Computed values

ScNbO4 (C2/c), (010) surface, 5.2 Å film | GAM (remark: doubtful: the cells may differ in a second way, such as a distortion that only some of them made, so their differences needn't come from the stated change) | ionization energy: 6.44 eV
chalcopyrite zinc tin nitride, (110) face, 5.0 Å thick | HSE | ionization energy: 5.92 eV
ordered AlP₀.₄As₀.₄Sb₀.₂ (#8), (010) face, 4.0 Å thick | optB86b-vdW | ionization energy: 5.74 eV
rubidium calcium trifluoride (#127), (101) face, 14.5 Å thick | HSE | ionization energy: 8.90 eV
PtZrSSe₃ (#8), two-dimensional (2D) nanosheet, layer number N = 1 | MS-PBEl (remark: doubtful) | ionization energy: 5.45 eV
Zn₂GeTe₄ (#121), (101) face, 16.0 Å thick | GGA-PBEsol | ionization energy: 5.14 eV
Bi2In2Sb2Te9, sheet | r²SCAN | ionization energy: 5.23 eV
Ag₂SiS₃ (#36), (100) face, 17.1 Å thick | HSE12s | ionization energy: 6.44 eV